DFT results

Compound, System, Theory, Remark, Result
gas-phase reaction Si(CH3)3(N(C(CH3)(NCH3))(CH3)) → HMe-amd + Si(CH2)(CH3)2, "HMe-amd: N,N'-dimethylacetamidine", r2SCAN+rVV10//PBE0-D3(BJ), the same calculation in ωB97M-V missed its lab check on main-group barriers; the saddle lies below the separated products, activation enthalpy at 298 K (one step) 258.0 kJ/mol
gas-phase reaction Mo(OiPr)6 → Mo(OH)(OiPr)5 + propene, -, ωB97M(2)//PBE0-D3(BJ), not checked against measurements, enthalpy of activation at 298 K (one step) 219.1 kJ/mol
vapor-phase conversion of SiH2Cl2 and AlCl3 into SiHCl3 and AlHCl2 by exchange of ligands, -, ωB97M-V//ωB97X-D3(BJ), not checked against measurements, "ΔH‡ (298 K, singlet path, vs. separated reactants) 63.7 kJ/mol"
gas-phase reaction Ge(NEt2)4 + NH3 → Ge(NH2)(NEt2)3 + HNEt2, -, ωB97M(2)//PBE0-D3(BJ), not checked against measurements; the barrier from the reactants' complex may be much higher, single-step enthalpy barrier at 298 K from separated reactants 145.2 kJ/mol
the gas-phase reaction SiH3(vinyl) → SiH4 + C2H2, -, ωB97M-V//PBE0-D3(BJ), not checked against measurements, enthalpy of activation at 298 K (one step) 385.3 kJ/mol; one-step activation free energy at 298 K and 1 bar 382 kJ/mol; one-step activation free energy at 500 K and 1 bar 380 kJ/mol; one-step activation free energy at 700 K and 1 bar 378 kJ/mol
gas-phase reaction Ni(acac)2 → Ni(acac)(CH3) + CH3C(O)CHCO, acac: acetylacetonate, rev-vdW-DF2//PBE0-D3(BJ), "the same calculation in ωB97M-V missed its lab check on main-group barriers; the saddle lies below the separated products; a ground state's spin is unsure; a bond opens before this saddle, over an unknown barrier; the products need a change of spin", activation enthalpy at 298 K (one step) 158.8 kJ/mol
the gas-phase protolysis SiCl(CH3)3 + CH3OH → SiCl(CH3)2(OCH3) + CH4, -, r2SCAN-D4//ωB97X-D3(BJ), the same calculation in ωB97M-V missed its lab check on activation energies, "ΔH‡ (298 K, singlet path, vs. separated reactants) 145.4 kJ/mol"
the gas-phase protolysis SiHCl3 + CH3CH(CH3)OH → SiHCl2OCH(CH3)2 + HCl, -, ωB97M-V//ωB97X-D3(BJ), this method missed its lab check on activation energies, "ΔH‡ (298 K, singlet path, vs. separated reactants) 36.7 kJ/mol"
gas-phase reaction Si(OMe)4 → SiH(OMe)3 + HCHO, -, PBE0-D3(BJ), not checked against measurements, enthalpy of activation at 298 K (one step) 310.5 kJ/mol; molar entropy of activation for one step at 298 K and 1 bar -10 J/(mol K)
vapor-phase conversion of WF6 and SiH(CH3)3 into WHF5 and SiF(CH3)3 by exchange of ligands, -, PW6B95-D3(BJ)//ωB97X-D3(BJ), "not checked against measurements; part of the path wasn't followed, so the barrier may be higher", "ΔH‡ (298 K, singlet path, vs. separated reactants) 72.9 kJ/mol"
the gas-phase oxidative addition CuCl + CH4 → CuH(CH3)Cl, -, PBE0-D3(BJ)//ωB97X-D3(BJ), the same calculation in ωB97M-V missed its lab check on activation energies, "enthalpy of activation at 298 K (triplet pathway, from separated reactants) 319.7 kJ/mol"
gas-phase reaction HfCp2Cl2 + Si(OH)(CH3)(OSiH3)2 → Hf(OSi(CH3)(OSiH3)2)CpCl2 + CpH, second reactant: a molecular model of a silanol beside a methyl; surface modeled: a low-k organosilicate, PW6B95-D3(BJ)//ωB97X-D3(BJ), not checked against measurements, "ΔH‡ (298 K, singlet path, vs. separated reactants) 42.5 kJ/mol"